Relaxed structures from a DFT study of Cl on O's site next to La on Al's site in Al2O3 (R-3c)

They can include metastable forms and reference structures, such as a clean host or a free molecule. Learned potentials proposed many of the starting structures, and made any amorphous part.

A periodic cell (Al75ClLaO113, charge +1), relaxed in HSE06:
190
Lattice="4.7529 10.9763 -4.3267 7.1293 -9.6043 -4.3267 -11.8822 -1.372 -4.3267" pbc="T T T"
O -0.734 -1.476 -11.91
O -0.999 1.369 -11.915
O 1.667 0.023 -11.827
Al 0.002 -0.001 -11.064
Al 0.007 -2.739 -10.567
Al -2.39 1.373 -10.579
Al 2.471 1.254 -10.523
O -1.645 -5.299 -9.736
O -3.829 -4.104 -9.743
O 0.926 -4.109 -9.727
O 3.106 -2.861 -9.727
O -1.65 -2.82 -9.745
O -4.031 -1.259 -9.738
O 0.722 -1.271 -9.709
O 5.491 -1.278 -9.731
O 3.334 -0.053 -9.69
O -1.45 0.013 -9.747
O -4.035 1.25 -9.736
O 5.486 1.245 -9.707
O 0.757 1.253 -9.727
O -1.631 2.852 -9.743
O 3.106 2.879 -9.706
O -3.828 4.074 -9.737
O 0.946 4.18 -9.685
O -1.649 5.36 -9.735
Al -4.754 -5.46 -8.905
Al 0.017 -5.476 -8.894
Al 2.373 -1.397 -8.872
Al 7.121 -1.384 -8.896
Al -2.374 -1.347 -8.905
Al -4.758 2.732 -8.89
Al 0.017 2.745 -8.895
Al 4.754 2.739 -8.883
Al -2.381 6.83 -8.895
Al -5.145 -8.183 -8.573
Al -2.357 -4.08 -8.425
Al 2.377 -4.107 -8.416
Al -4.751 -0.001 -8.421
Al 0.01 -0.002 -8.419
Al 4.762 -0.011 -8.398
Al 9.491 -0.012 -8.419
Al -2.366 4.102 -8.407
Al 2.378 4.108 -8.342
Al -4.732 8.15 -8.347
Cl -3.238 -8.224 -7.556
O -5.549 -6.713 -7.598
O 1.472 -5.464 -7.555
O -3.281 -5.439 -7.554
O -5.468 -4.233 -7.584
O -0.718 -4.202 -7.564
O 4.019 -4.207 -7.58
O -3.09 -2.619 -7.581
O 1.649 -2.627 -7.558
O 6.405 -2.636 -7.578
O -5.657 -1.387 -7.58
O -0.92 -1.358 -7.571
O 3.833 -1.372 -7.553
O 8.577 -1.368 -7.579
O -3.106 -0.11 -7.591
O 1.653 -0.114 -7.559
O 6.397 -0.119 -7.56
O -5.472 1.481 -7.574
O -0.715 1.481 -7.577
O 4.023 1.478 -7.559
O 8.742 1.465 -7.582
O -3.289 2.733 -7.577
O 1.457 2.737 -7.551
O 6.194 2.741 -7.559
O -5.47 4.004 -7.58
O -0.714 3.997 -7.568
O 8.74 3.999 -7.564
O -7.861 5.613 -7.574
O -3.09 5.574 -7.557
O -5.686 6.83 -7.555
O -0.908 6.842 -7.577
O -0.86 -9.584 -7.485
O -0.692 -6.687 -7.517
O 4.021 4.001 -7.541
O 1.661 5.602 -7.546
O -3.081 8.075 -7.538
Al -2.367 1.361 -6.753
Al -7.164 -6.859 -6.715
Al 2.37 -6.865 -6.731
Al -4.705 -2.775 -6.736
Al -0.004 -2.719 -6.731
Al 4.76 -2.729 -6.737
Al 9.513 -2.697 -6.735
Al 2.38 1.362 -6.739
Al 7.115 1.366 -6.728
Al -7.079 1.464 -6.714
Al -4.745 5.473 -6.725
Al 0.004 5.486 -6.733
Al 4.734 5.493 -6.723
Al -2.345 9.58 -6.726
Al -2.256 -6.605 -6.57
Al 2.351 -9.616 -6.253
Al 4.66 -5.43 -6.286
Al -6.997 -1.454 -6.288
Al -2.381 -1.369 -6.264
Al 7.132 -1.367 -6.258
Al -0.005 2.742 -6.252
Al -9.524 2.876 -6.276
Al -4.766 -5.478 -6.241
Al 0.08 -5.437 -6.236
Al 2.379 -1.377 -6.24
Al 4.755 2.746 -6.238
Al -4.706 2.759 -6.249
Al -2.37 6.845 -6.245
Al 7.106 6.788 -6.238
Al 2.375 6.861 -6.237
O 5.433 -6.812 -5.452
O 7.785 -5.597 -5.452
O 3.047 -8.13 -5.413
O 0.912 -6.854 -5.392
O 3.051 -5.583 -5.415
O -8.807 -4.168 -5.374
O -3.986 -4.015 -5.412
O 0.739 -3.965 -5.397
O 5.473 -3.996 -5.426
O -6.136 -2.813 -5.425
O -1.451 -2.723 -5.403
O 3.297 -2.747 -5.41
O -8.505 -1.922 -5.419
O -4.028 -1.485 -5.422
O 0.734 -1.458 -5.385
O 5.494 -1.492 -5.426
O -6.447 0.106 -5.396
O -1.667 0.107 -5.442
O 3.105 0.113 -5.389
O -3.838 1.353 -5.424
O 0.925 1.368 -5.394
O 5.653 1.366 -5.383
O -8.404 1.758 -5.398
O -1.661 2.631 -5.432
O 3.101 2.625 -5.388
O -6.289 2.68 -5.38
O -4.008 4.244 -5.418
O 0.738 4.207 -5.385
O 5.481 4.23 -5.405
O -1.443 5.482 -5.414
O 3.294 5.496 -5.414
O 0.731 6.74 -5.404
O 5.46 6.748 -5.405
O 3.098 8.346 -5.41
O 0.887 9.582 -5.421
O -1.568 -5.529 -5.335
La -9.51 -0.08 -5.273
Al 4.64 -8.285 -4.577
Al 2.375 -4.103 -4.556
Al -4.771 -0.011 -4.573
Al -0.043 0.013 -4.603
Al 4.76 -0.038 -4.585
Al -2.378 4.115 -4.592
Al 2.4 4.131 -4.579
Al 4.747 8.244 -4.561
Al -2.364 -4.083 -4.536
Al 2.345 -6.851 -4.081
Al -4.754 -2.767 -4.098
Al 4.761 -2.775 -4.108
Al -0.002 -2.738 -4.088
Al -2.431 1.371 -4.125
Al 2.381 1.362 -4.127
Al -0.006 5.494 -4.099
Al 4.765 5.511 -4.093
Al -7.111 1.409 -4.016
O 3.816 -4.129 -3.255
O -5.481 -1.277 -3.26
O -0.755 -1.263 -3.254
O 4.057 -1.294 -3.304
O -3.322 -0.006 -3.259
O -0.782 1.245 -3.339
O -3.142 2.868 -3.285
O -0.954 4.126 -3.279
O 3.832 4.151 -3.285
O 1.626 -5.379 -3.235
O -0.922 -4.093 -3.229
O -3.116 -2.863 -3.247
O 1.636 -2.872 -3.245
O -5.477 1.257 -3.236
O 1.654 2.807 -3.157
O 1.646 5.391 -3.249
O 1.494 0.027 -3.136
O 3.975 1.271 -3.134
Al -0.104 2.743 -2.504
Al 2.434 -1.492 -2.4
Al -2.438 -1.388 -2.41
Al -0.137 -0.069 -1.97
O 0.231 1.503 -1.153
O 0.938 -1.336 -1.07
O -1.744 -0.147 -1.104

A periodic cell (Al75ClLaO113, charge +1), relaxed in DD-r2SCAN (32.2% exact exchange):
190
Lattice="4.7188 10.8976 -4.2966 7.0782 -9.5354 -4.2966 -11.797 -1.3622 -4.2966" pbc="T T T"
O -0.725 -1.465 -11.825
O -0.989 1.359 -11.831
O 1.659 0.019 -11.74
Al 0.005 -0.001 -10.984
Al 0.011 -2.719 -10.493
Al -2.37 1.363 -10.504
Al 2.457 1.245 -10.447
O -1.629 -5.26 -9.666
O -3.798 -4.074 -9.673
O 0.923 -4.079 -9.658
O -1.634 -2.798 -9.675
O 3.088 -2.84 -9.657
O -3.998 -1.25 -9.668
O 5.457 -1.269 -9.661
O -1.437 0.013 -9.677
O -4.002 1.241 -9.666
O 0.756 1.243 -9.655
O -1.615 2.831 -9.674
O -3.797 4.045 -9.668
O -1.633 5.322 -9.665
O 0.721 -1.263 -9.639
O 3.314 -0.053 -9.62
O 5.452 1.236 -9.637
O 3.088 2.858 -9.635
O 0.942 4.152 -9.614
Al -4.716 -5.42 -8.84
Al 0.022 -5.435 -8.829
Al 2.36 -1.387 -8.807
Al 7.074 -1.374 -8.831
Al -2.353 -1.337 -8.84
Al -4.719 2.712 -8.826
Al 0.021 2.726 -8.829
Al 4.724 2.719 -8.818
Al -2.359 6.78 -8.829
Al -5.106 -8.124 -8.513
Al 2.364 -4.077 -8.357
Al -2.335 -4.05 -8.366
Al -4.712 -0.001 -8.361
Al 0.014 -0.002 -8.359
Al 9.426 -0.011 -8.359
Al 4.732 -0.011 -8.339
Al -2.345 4.072 -8.348
Al 2.365 4.079 -8.283
Al -4.692 8.089 -8.288
Cl -3.215 -8.163 -7.498
O -5.506 -6.665 -7.544
O -0.683 -6.638 -7.461
O -3.253 -5.399 -7.5
O 1.466 -5.424 -7.5
O -5.426 -4.201 -7.529
O -0.709 -4.17 -7.51
O 3.993 -4.176 -7.526
O -3.064 -2.601 -7.526
O 1.641 -2.609 -7.504
O 6.362 -2.618 -7.523
O -5.611 -1.377 -7.525
O 3.81 -1.362 -7.498
O 8.52 -1.358 -7.524
O -0.909 -1.348 -7.516
O -3.08 -0.109 -7.536
O 1.645 -0.113 -7.505
O 6.354 -0.117 -7.505
O -5.428 1.47 -7.519
O -0.707 1.47 -7.522
O 3.998 1.467 -7.504
O 8.682 1.454 -7.527
O -3.261 2.713 -7.522
O 1.451 2.717 -7.497
O 6.155 2.722 -7.504
O -5.427 3.975 -7.526
O -0.706 3.969 -7.514
O 3.996 3.973 -7.487
O 8.68 3.971 -7.509
O -3.064 5.533 -7.502
O -7.801 5.573 -7.52
O 1.653 5.562 -7.491
O -5.641 6.78 -7.501
O -0.896 6.792 -7.522
O -3.054 8.016 -7.483
O -0.848 -9.513 -7.429
Al -7.109 -6.81 -6.666
Al 2.357 -6.815 -6.681
Al -4.666 -2.755 -6.687
Al 0 -2.699 -6.681
Al 4.73 -2.71 -6.688
Al 9.448 -2.677 -6.686
Al -2.346 1.351 -6.703
Al 2.367 1.353 -6.69
Al 7.067 1.357 -6.678
Al -7.023 1.455 -6.665
Al -4.707 5.434 -6.675
Al 0.008 5.447 -6.683
Al 4.704 5.454 -6.674
Al -2.324 9.51 -6.676
Al -2.235 -6.556 -6.521
Al 2.338 -9.546 -6.209
Al -4.729 -5.439 -6.197
Al 0.083 -5.398 -6.191
Al 4.63 -5.39 -6.242
Al -6.942 -1.446 -6.243
Al -2.36 -1.359 -6.219
Al 2.366 -1.367 -6.196
Al 7.084 -1.357 -6.213
Al -4.667 2.739 -6.204
Al -0.001 2.722 -6.207
Al 4.724 2.727 -6.193
Al -9.45 2.858 -6.231
Al 7.058 6.738 -6.194
Al -2.349 6.796 -6.2
Al 2.362 6.812 -6.192
O 3.029 -8.072 -5.374
O 0.909 -6.805 -5.353
O 5.395 -6.761 -5.411
O 7.733 -5.557 -5.414
O 3.033 -5.542 -5.376
O -3.952 -3.987 -5.373
O 5.438 -3.968 -5.387
O 0.738 -3.937 -5.357
O -6.087 -2.794 -5.385
O -1.437 -2.703 -5.363
O 3.276 -2.727 -5.37
O -8.437 -1.913 -5.38
O -3.995 -1.474 -5.382
O 5.459 -1.48 -5.386
O -6.398 0.105 -5.357
O -1.65 0.106 -5.402
O 3.087 0.111 -5.35
O -3.807 1.343 -5.385
O 0.921 1.358 -5.355
O -8.338 1.751 -5.358
O -1.645 2.613 -5.392
O -3.975 4.214 -5.379
O 5.446 4.199 -5.366
O -1.43 5.443 -5.374
O 3.274 5.457 -5.375
O 0.73 6.692 -5.364
O 5.425 6.701 -5.366
O 3.08 8.285 -5.37
O 0.883 9.514 -5.382
O -1.552 -5.489 -5.296
O -8.739 -4.141 -5.334
O 0.733 -1.447 -5.346
O 5.616 1.357 -5.344
O 3.083 2.607 -5.349
O -6.237 2.663 -5.34
O 0.737 4.177 -5.345
La -9.437 -0.079 -5.237
Al -0.038 0.013 -4.567
Al -2.357 4.086 -4.557
Al 4.61 -8.225 -4.543
Al -2.343 -4.054 -4.501
Al 2.361 -4.074 -4.522
Al -4.734 -0.01 -4.538
Al 4.73 -0.036 -4.55
Al 2.387 4.101 -4.544
Al 4.717 8.185 -4.527
Al 2.332 -6.802 -4.052
Al 4.731 -2.756 -4.079
Al -4.716 -2.747 -4.068
Al 0.002 -2.719 -4.058
Al -2.41 1.361 -4.095
Al 2.367 1.352 -4.1
Al -0.002 5.455 -4.069
Al 4.735 5.472 -4.064
Al -7.055 1.402 -3.988
O 4.031 -1.286 -3.279
O -0.773 1.237 -3.314
O -3.117 2.847 -3.26
O -0.943 4.097 -3.254
O 3.81 4.122 -3.261
O 1.618 -5.341 -3.211
O -0.91 -4.064 -3.204
O 3.793 -4.099 -3.23
O 1.628 -2.851 -3.22
O -3.09 -2.842 -3.223
O -5.438 -1.268 -3.236
O -0.746 -1.254 -3.229
O -3.294 -0.006 -3.235
O -5.433 1.249 -3.212
O 1.638 5.354 -3.225
O 1.487 0.026 -3.116
O 3.951 1.262 -3.113
O 1.646 2.786 -3.135
Al -0.101 2.724 -2.484
Al 2.421 -1.483 -2.381
Al -2.417 -1.379 -2.391
Al -0.135 -0.068 -1.955
O 0.935 -1.325 -1.061
O -1.729 -0.145 -1.095
O 0.228 1.491 -1.143

A periodic cell (Al75ClLaO113, charge +1), relaxed in r2SCAN:
190
Lattice="4.7594 10.9914 -4.332 7.1392 -9.6175 -4.332 -11.8986 -1.3739 -4.332" pbc="T T T"
O -0.731 -1.477 -11.922
O -0.996 1.371 -11.927
O 1.673 0.02 -11.836
Al 0.004 -0.001 -11.076
Al 0.011 -2.743 -10.576
Al -2.39 1.375 -10.588
Al 2.478 1.256 -10.533
O -3.831 -4.109 -9.752
O -1.648 -2.823 -9.755
O -1.45 0.013 -9.757
O -1.63 2.856 -9.753
O -1.643 -5.307 -9.745
O 0.931 -4.115 -9.737
O 3.115 -2.864 -9.736
O -4.032 -1.261 -9.748
O 0.727 -1.274 -9.717
O 5.503 -1.28 -9.741
O 3.342 -0.053 -9.699
O 5.499 1.247 -9.716
O -4.037 1.252 -9.746
O 0.761 1.254 -9.736
O 3.115 2.882 -9.715
O -3.83 4.08 -9.747
O 0.95 4.186 -9.693
O -1.647 5.367 -9.745
Al -4.757 -5.467 -8.915
Al 0.022 -5.482 -8.904
Al 2.38 -1.399 -8.882
Al 7.135 -1.385 -8.906
Al -2.374 -1.349 -8.915
Al -4.76 2.736 -8.901
Al 0.02 2.749 -8.904
Al 4.765 2.743 -8.893
Al -2.379 6.839 -8.904
Al -5.146 -8.195 -8.58
Al -2.356 -4.085 -8.433
Al 2.384 -4.113 -8.423
Al -4.753 -0.001 -8.428
Al 0.014 -0.002 -8.425
Al 4.772 -0.011 -8.405
Al 9.508 -0.012 -8.426
Al -2.366 4.107 -8.414
Al -4.734 8.162 -8.354
Al 2.385 4.114 -8.349
Cl -3.239 -8.235 -7.561
O -5.553 -6.723 -7.605
O 1.478 -5.472 -7.562
O -3.281 -5.447 -7.562
O -5.472 -4.238 -7.591
O -0.715 -4.206 -7.572
O 4.028 -4.213 -7.587
O -3.09 -2.624 -7.588
O 1.655 -2.631 -7.565
O 6.417 -2.64 -7.585
O -5.66 -1.389 -7.587
O -0.917 -1.36 -7.578
O 3.843 -1.374 -7.56
O 8.593 -1.37 -7.586
O -3.106 -0.11 -7.598
O 1.659 -0.114 -7.566
O 6.409 -0.118 -7.567
O -5.475 1.483 -7.581
O -0.713 1.483 -7.584
O 4.032 1.48 -7.566
O 8.757 1.467 -7.589
O -3.289 2.737 -7.584
O 1.463 2.741 -7.559
O 6.207 2.745 -7.566
O -5.473 4.01 -7.588
O -0.712 4.003 -7.575
O 8.754 4.005 -7.57
O -7.868 5.621 -7.581
O -3.091 5.581 -7.564
O 1.667 5.61 -7.553
O -5.689 6.839 -7.562
O -0.905 6.851 -7.584
O -0.855 -9.596 -7.489
O -0.689 -6.696 -7.524
O 4.03 4.007 -7.549
O -3.081 8.086 -7.545
Al -2.367 1.363 -6.76
Al -7.17 -6.868 -6.723
Al 2.377 -6.874 -6.738
Al -4.707 -2.779 -6.743
Al 0 -2.723 -6.738
Al 4.771 -2.733 -6.745
Al 9.53 -2.701 -6.743
Al 2.387 1.364 -6.747
Al 7.129 1.368 -6.735
Al -7.084 1.466 -6.722
Al -4.747 5.48 -6.732
Al 0.008 5.494 -6.74
Al 4.744 5.501 -6.73
Al -2.344 9.592 -6.733
Al -2.256 -6.614 -6.578
Al 2.358 -9.628 -6.258
Al 4.671 -5.437 -6.29
Al -7.002 -1.456 -6.293
Al -2.381 -1.371 -6.268
Al 7.145 -1.369 -6.263
Al -0.001 2.746 -6.256
Al -4.708 2.763 -6.253
Al -9.532 2.881 -6.281
Al -4.769 -5.486 -6.246
Al 0.083 -5.445 -6.24
Al 2.386 -1.379 -6.245
Al 4.765 2.75 -6.242
Al 7.119 6.797 -6.242
Al -2.369 6.855 -6.249
Al 2.382 6.87 -6.242
O 5.444 -6.82 -5.453
O 7.801 -5.604 -5.458
O 3.055 -8.141 -5.418
O 0.917 -6.863 -5.397
O 3.06 -5.59 -5.419
O -8.814 -4.174 -5.379
O -3.987 -4.021 -5.417
O 0.744 -3.972 -5.401
O 5.484 -4.001 -5.431
O -6.141 -2.816 -5.429
O 3.305 -2.75 -5.414
O -1.45 -2.727 -5.408
O -8.512 -1.926 -5.424
O -4.029 -1.486 -5.427
O 0.739 -1.459 -5.39
O 5.506 -1.493 -5.43
O -6.452 0.106 -5.401
O -1.665 0.107 -5.447
O 3.114 0.112 -5.394
O -3.84 1.355 -5.428
O 0.929 1.37 -5.4
O 5.665 1.368 -5.388
O -8.41 1.763 -5.403
O -1.659 2.636 -5.437
O 3.11 2.63 -5.393
O -6.292 2.686 -5.385
O -4.009 4.25 -5.423
O 0.743 4.213 -5.389
O 5.493 4.235 -5.41
O -1.442 5.49 -5.418
O 3.302 5.504 -5.419
O 0.736 6.75 -5.408
O 5.472 6.758 -5.41
O 3.106 8.357 -5.414
O 0.891 9.596 -5.426
O -1.567 -5.537 -5.341
La -9.519 -0.08 -5.277
Al 4.65 -8.296 -4.582
Al 2.382 -4.109 -4.561
Al -4.774 -0.01 -4.578
Al -0.039 0.014 -4.608
Al 4.77 -0.038 -4.59
Al -2.377 4.121 -4.596
Al 2.408 4.137 -4.584
Al 4.758 8.255 -4.566
Al -2.363 -4.089 -4.541
Al 2.352 -6.86 -4.082
Al -4.757 -2.77 -4.099
Al 4.772 -2.779 -4.11
Al 0.002 -2.742 -4.089
Al -2.43 1.373 -4.126
Al 2.388 1.364 -4.131
Al -0.002 5.502 -4.101
Al 4.776 5.519 -4.095
Al -7.117 1.411 -4.018
O 3.826 -4.135 -3.257
O -5.485 -1.279 -3.262
O -0.753 -1.265 -3.255
O 4.066 -1.296 -3.306
O -3.322 -0.006 -3.261
O -0.779 1.247 -3.341
O -3.143 2.871 -3.286
O -0.951 4.132 -3.281
O 3.843 4.157 -3.287
O 1.652 5.4 -3.251
O 1.632 -5.386 -3.237
O -0.918 -4.099 -3.231
O -3.117 -2.867 -3.249
O 1.642 -2.875 -3.247
O -5.481 1.26 -3.238
O 1.66 2.811 -3.163
O 1.5 0.025 -3.142
O 3.987 1.274 -3.14
Al -0.099 2.747 -2.508
Al 2.44 -1.494 -2.403
Al -2.437 -1.39 -2.412
Al -0.134 -0.069 -1.969
O 0.233 1.505 -1.153
O 0.943 -1.338 -1.07
O -1.743 -0.146 -1.103
